Computed values

According to rev-vdW-DF2, PtMoTe4 (No. 187) (+2% equibiaxial strain in (0001), other strain components zero) has a density of states within about 0.2 eV of the Fermi energy of 0.546 states/eV per atom and a direction-averaged in-plane stress σip (positive for tension) of 2.040 GPa.
According to DFT (LDA), Fe3Sn (No. 194) (ferromagnetic (0001) planes stacked antiferromagnetically) has a density of states within about 0.2 eV of the Fermi energy of 1.108 states/eV per atom and a maximum local spin moment of 1.954 Bohr magnetons. In the lab, Fe3Sn (D0_19, P63/mmc) shows an ordered moment of 2.27 μB (for Fe, 77 K).
According to DFT-PBEsol, Hf2ZrSe3Te3 (P3m1) (-0.5% biaxial strain in the (0001) plane) has a density of states within about 0.2 eV of the Fermi energy of 0.260 states/eV per atom.
According to r²SCAN+rVV10, Pb2SiC (No. 187) has a density of states within about 0.2 eV of the Fermi energy of 0.678 states/eV per atom and an average Fermi velocity of 4.077 10⁵ m/s.
At the optB88-vdW level, CrPS3 (No. 12) shows a density of states within about 0.2 eV of the Fermi energy of 0.370 states/eV per atom, a spin polarisation near the Fermi level of -20.64 % and a maximum local spin moment of 2.733 Bohr magnetons.
At the DFT-PBEsol level, TiVGe2Si2 (No. 5) (sheared by +3.6% between the [010] and [100] axes) shows a density of states within about 0.2 eV of the Fermi energy of 0.356 states/eV per atom, an E_strain of 6.406 meV/atom and a τ_shear of 4.091 GPa.
At the DFT-r2SCAN level, Bi2RuFeO6 (No. 25) (remark: doubtful) shows a density of states within about 0.2 eV of the Fermi energy of 0.337 states/eV per atom, a spin polarisation near the Fermi level of -65.84 % and a maximum local spin moment of 3.778 Bohr magnetons.
According to rSCAN, fluorite-type CoSi2 (Fm-3m) (-0.5% biaxial strain in the (111) plane) has a density of states within about 0.2 eV of the Fermi energy of 0.319 states/eV per atom and an average Fermi velocity of 8.018 10⁵ m/s.
According to TPSS, Sc2ZnPb (No. 123) (uniaxial [100] strain of +3%) has a density of states within about 0.2 eV of the Fermi energy of 0.657 states/eV per atom and an average Fermi velocity of 3.109 10⁵ m/s.
According to DFT (LDA), AgCuPdSn (F-43m) has a density of states within about 0.2 eV of the Fermi energy of 0.326 states/eV per atom and an average Fermi velocity of 10.19 10⁵ m/s.
According to PBEsol+SOC, LiIn (No. 221) (remark: doubtful) has a density of states within about 0.2 eV of the Fermi energy of 0.294 states/eV per atom and an average Fermi velocity of 12.12 10⁵ m/s.
At the r²SCAN+rVV10 level, MoSnSe4 (P-6m2) shows a density of states within about 0.2 eV of the Fermi energy of 0.266 states/eV per atom.
At the MS2 level, PtAu2CdZn4 (No. 166) shows a density of states within about 0.2 eV of the Fermi energy of 0.264 states/eV per atom.
At the DFT (LDA) level, Hg2Cd (I4/mmm) shows a density of states within about 0.2 eV of the Fermi energy of 0.301 states/eV per atom and an average Fermi velocity of 10.73 10⁵ m/s.
At the DFT-PBE level, rock-salt niobium(IV) carbide (No. 225) shows a density of states within about 0.2 eV of the Fermi energy of 0.373 states/eV per atom and an average Fermi velocity of 7.995 10⁵ m/s.
At the DFT-PBE level, PdCoPt3Ni3 (No. 25) shows a density of states within about 0.2 eV of the Fermi energy of 1.379 states/eV per atom, a spin polarisation near the Fermi level of -60.89 % and a maximum local spin moment of 1.978 Bohr magnetons.
At the DFT-PBEsol level, ordered Ti0.8Zr0.2N (No. 166) shows a density of states within about 0.2 eV of the Fermi energy of 0.399 states/eV per atom.
At the DFT-PBE level, YAg2 (No. 139) (sheared by +0.75% between the [110] and [001] axes) shows a density of states within about 0.2 eV of the Fermi energy of 0.428 states/eV per atom, an average Fermi velocity of 5.566 10⁵ m/s, an E_strain of 0.104 meV/atom and a τ_shear of 0.215 GPa.
According to DFT-PBEsol, PdNiSi2 (No. 31) (uniaxial [001] strain of +3%, laterally clamped) has a density of states within about 0.2 eV of the Fermi energy of 0.273 states/eV per atom.
According to revPBE, AgPbAs (No. 131) (at 1.5 GPa) has a density of states within about 0.2 eV of the Fermi energy of 0.259 states/eV per atom.
At the vdW-DF-cx level, Ga4BAs2Sb3 (No. 160) (remark: doubtful) shows a density of states within about 0.2 eV of the Fermi energy of 0.029 states/eV per atom.
According to LAK, Pb2ZrNbO6 (No. 99) has a density of states within about 0.2 eV of the Fermi energy of 0.251 states/eV per atom.
At the PW91 level, Sr2TiNbO6 (No. 87) (uniaxial [100] strain of -1%) shows a density of states within about 0.2 eV of the Fermi energy of 0.214 states/eV per atom.
At the DFT-PBE level, Nb2CN (No. 156) shows a density of states within about 0.2 eV of the Fermi energy of 0.714 states/eV per atom.
At the DFT-PBE level, Li2BiNbO6 (No. 83) shows a density of states within about 0.2 eV of the Fermi energy of 0.018 states/eV per atom.
At the DFT-PBEsol level, Si3CSn2 (No. 156) (+1.5% equibiaxial strain in (0001)) shows a density of states within about 0.2 eV of the Fermi energy of 0.145 states/eV per atom, an E_strain of 4.444 meV/atom and a direction-averaged in-plane stress σip (positive for tension) of 2.443 GPa.
According to LAK, ordered Zr0.5Ti0.5N (No. 123) (-2.4% equibiaxial strain in (001)) has a density of states within about 0.2 eV of the Fermi energy of 0.414 states/eV per atom, an average Fermi velocity of 7.307 10⁵ m/s, an E_strain of 27.87 meV/atom and a direction-averaged in-plane stress σip (positive for tension) of -17.29 GPa.
At the DFT-r2SCAN level, La2RuAlO6 (P4/mmm) shows a density of states within about 0.2 eV of the Fermi energy of 0.170 states/eV per atom, a spin polarisation near the Fermi level of -93.83 % and a maximum local spin moment of 0.772 Bohr magnetons.
At the rSCAN level, Ti5Al2C3 (No. 166) shows a density of states within about 0.2 eV of the Fermi energy of 0.288 states/eV per atom.
According to DFT-PBE, CoCuSn2 (P-3m1) has a density of states within about 0.2 eV of the Fermi energy of 0.621 states/eV per atom and an average Fermi velocity of 5.562 10⁵ m/s.
According to GFN1-xTB (tight binding), Ge2SiC (No. 25) (at 9 GPa) has a density of states within about 0.2 eV of the Fermi energy of 0.289 states/eV per atom.
At the DFT (LDA) level, rock-salt VN (Fm-3m) shows a density of states within about 0.2 eV of the Fermi energy of 0.843 states/eV per atom and an average Fermi velocity of 4.344 10⁵ m/s.